First-principles data

## NiNbSi2 (P4/nmm)
r²SCAN-L results
density of states within about 0.4 eV of the Fermi energy: 0.510 states/eV per atom
spin polarisation near the Fermi level: -11.66 %
highest spin moment of any atom: 0.343 Bohr magnetons

## Y6Ge2Se3S (P-1)
HSE06 results
density of states within about 0.4 eV of the Fermi energy: 0.250 states/eV per atom

## Fe4Pt4Ni (I4/mmm), (100) surface, 4.0 Å film
PBEsol results
avg. NN distance r_NN: 2.522 Å
film thickness t from the outermost nuclear positions: 2.572 Å
shortest interatomic distance d_min: 2.353 Å

## VTiZr2N4 (R3m), Ni atom occupying a vanadium lattice site (Ni_V), site fraction 1/4
r²SCAN results
lattice parameter a: 3.130 Å
c-axis length: 30.19 Å
average distance from the dopant site to its 6 nearest neighbors: 2.263 Å
per-atom volume change ΔV/V_0: 1.117 %